Computed values

clean tungsten (110) versus OH-terminated amorphous SiO2 (4.1 OH/nm²), initial uptake of (cyclopentadienyl)tris(dimethylamido)hafnium after the inhibitor hexafluoroacetylacetone (enol) (100 Pa; a layer with a one-molecule gap in each cell wherever it stays), precursor supplied at 10 Pa by transition-state theory on optB88-vdW//r2SCAN+rVV10 (no better than guessing on published processes) (remark: r2SCAN+rVV10 missed its lab check on sticking probabilities; first steps on ideal surfaces, not a film's selectivity; one patch of a glass that a learned potential made; the slab has a lower form; this approach missed its lab check on selectivity; uptake on W(110) may be too high) => log10 of the uptake rate on W(110) over that on SiO2 (150 °C) 0.0, log10 of the uptake rate on W(110) over that on SiO2 (250 °C) 0.0, log10 of the uptake rate on W(110) over that on SiO2 (350 °C) -0.4